DFT results

crystal, symmetry, theory, remark, hole conductivity effective mass (directional harmonic mean) [m₀]
Ag3SCl, R3, DFT-PBEsol, doubtful, 2.469